Calculated properties

PBEsol gives a sheet of S₄Se₂Sn₃ (in-plane uniaxial ε = +0.75%, ⊥ shortest lattice translation) an electron affinity (EA) of 5.25 eV.
PBE predicts that Ni₃O₄Zn in Pm3̄n, No. 223 has a D_calc of 6.604 g/cm3, a mean NN distance of 1.947 Å, a lattice parameter a of 5.356 Å and a Ni-site bond length averaged over the 4 nearest neighbours of 1.894 Å.
PBEsol predicts that RuCoAl2 in P21 (+3% biaxial strain in the (100) plane, other dimensions held) has a theoretical bandgap energy of 0.00 eV.
PET-OMat-S (machine-learned potential) gives AsRh₄Si in R3̄m, No. 166 an elastic constant C44 of 100.1 GPa, a Poisson's ratio (Voigt–Reuss–Hill average) of 0.349, a polycrystalline longitudinal sound velocity of 5.439 km s⁻¹, a transverse sound velocity v_t of the polycrystalline aggregate of 2.618 km s⁻¹ and a Debye temperature (elastic) of 353.5 K.